Calculated properties

Within DFT-LDA, RuGa<sub>2</sub> [No. 70] (at 3 GPa) is found to have a mean atomic volume of 13.3 Å3/atom.
GeSi<sub>6</sub>C [No. 160] (at 15 GPa) was studied in DFT (PBEsol), where its mean atomic volume equals 16.0 Å3/atom.
BeCuAgSnTe<sub>4</sub> [No. 82] was studied in HISS+SOC, where its mean atomic volume equals 28.4 Å3/atom.
CuIn<sub>3</sub>P<sub>2</sub>Se<sub>2</sub> [No. 115] was studied in PET-OMAD-S (machine-learned potential), where its mean atomic volume equals 24.7 Å3/atom.
Zr<sub>4</sub>CdGa [No. 97] was studied in HSEsol+SOC, where its mean atomic volume equals 20.9 Å3/atom.
Within DFT (PBEsol), TiAl [No. 227] is found to have a mean atomic volume of 16.0 Å3/atom.
Within r2SCAN meta-GGA, V<sub>3</sub>Pd<sub>6</sub>ZnCd<sub>2</sub> [No. 65] (remark: doubtful: the cells may be in different spin or electronic states, so their differences needn't come from the stated change) is found to have a mean atomic volume of 15.2 Å3/atom.
Within MACE-MPA-0 (machine-learned potential), RbAgNa<sub>2</sub>SeS [No. 44] is found to have a mean atomic volume of 26.7 Å3/atom.